Calculated properties

Rb2WBr6 (C2/m), (001) surface, ending in RbBr3 over W, from the bulk band edges by HSE => electron affinity 4.54 eV
AgCd2AlS4 (I-42m), (110) surface, ending in S over 2 Cd, from the bulk band edges by HSE => electron affinity 4.24 eV
calcium magnesium tungstate(010) (P21/c), outermost layer O, subsurface O, from the bulk band edges by r²SCAN => electron affinity 3.48 eV
Ca3Ir(CN)3(10-10) (P63/m), outermost layer N, subsurface Ca, from the bulk band edges by r²SCAN => electron affinity 2.40 eV
vanadium oxydifluoride(010) (P1), outermost layer 2 O, subsurface VF, from the bulk band edges by HSE => electron affinity 6.14 eV
CuFeS2 (I-42d), (110) surface, ending in CuFeS2 over CuFeS2, from the bulk band edges by r²SCAN => electron affinity 5.58 eV
Sr4As2O(103) (I4/mmm), outermost layer half a plane of Sr, subsurface As, from the bulk band edges by r²SCAN+rVV10 => electron affinity 0.54 eV
AgCuIn2Te4 (I-4), (110) surface, ending in CuInTe2 over Te, from the bulk band edges by HSE => electron affinity 4.36 eV
Cs5FeO4 (P21/c), (100) surface, ending in Cs over O and Cs, from the bulk band edges by r²SCAN+U+rVV10 (remark: The ionisation energy lies outside the usual range, so it may be wrong) => electron affinity -0.75 eV
As2Te2Se(0001) (R-3m), outermost layer Te, subsurface As, from the bulk band edges by HSE => electron affinity 4.12 eV
Y2MgHfO6(010) (P21/c), outermost layer 2 O, subsurface YO, from the bulk band edges by r²SCAN => electron affinity 1.28 eV
BaGd2PdO5(001) (P4/mbm), outermost layer half a plane of O, subsurface BaPd, from the bulk band edges by r²SCAN => electron affinity 3.06 eV